[GFN1-xTB (tight binding)] hexagonal diamond Si (P6₃/mmc): shear modulus (Hill average) = 44.79 GPa, Young's modulus (Hill average) = 113.9 GPa, elastic constant C11 = 150.7 GPa, elastic constant C12 = 53.47 GPa, elastic constant C13 = 41.73 GPa, elastic constant C33 = 171.1 GPa; vs lab value: Si (Fd-3m): shear modulus 66.2 GPa; Si (diamond, Fd-3m): Young's modulus 169 GPa (298 K, in the (111) plane)
[LDA] MgIn₃ (I4/mmm): volume = 23.6 Å³ per atom
[PBEsol] cubic RbPbI₃: bulk modulus = 17 GPa
[PET-OMAD-S (machine-learned potential)] ordered Ge₀.₉Si₀.₁ (R3m), -1.2% biaxial strain parallel to (0001): energy relative to the unstrained cell = 3.202 meV/atom, mean in-plane stress, positive in tension = -1.925 GPa
[SevenNet-0 (machine-learned potential)] In2AlAsSb2 (Imm2), -4.5% biaxial strain in the (001) plane, other dimensions held (remark: without LO-TO splitting): highest zone-center phonon = 320 cm⁻¹
[PBE] ordered Sn₀.₅Si₀.₅O₂ (P6₃), -2% biaxial strain parallel to (0001): strain normal to the (0001) plane = 0.775 %
[PBE] Gd2O3 (P-3m1), on the lattice of La2O3: mean distance to the nearest neighbour = 2.439 Å, mean distance from the Gd site to its 7 nearest neighbours = 2.539 Å
[SevenNet-0 (machine-learned potential)] Lu₃InS₄ (Pm-3m): formation energy = -1.46 eV per atom
[PBEsol] Sr₂ZrSnO₆ (I4/m), +2.25% biaxial strain parallel to (001): electron effective mass = 0.51 electron masses
[PBE] VFeCoGe (F-43m), -1.5% uniaxial strain parallel to [111]: density of states within about 0.2 eV of the Fermi level = 0.501 states/eV per atom, mean Fermi velocity = 1.928 10⁵ m/s, spin polarisation near the Fermi level = 83.38 %, largest spin moment on one atom = 1.077 μB, energy relative to the unstrained cell = 2.594 meV/atom, uniaxial stress, positive in tension = -4.517 GPa
[r2SCAN+D4] ordered InSe₀.₂₅S₀.₇₅ (P1), biaxially strained by +1.5% in the (001) plane, cell otherwise fixed: hole mass (harmonic mean over directions) = 0.414 m_e
[Tersoff (force field)] GeSi₁₃ (R3m), -3% strain along [1-100], no Poisson relaxation: energy relative to the unstrained cell = 10.30 meV/atom, uniaxial stress, positive in tension = -5.516 GPa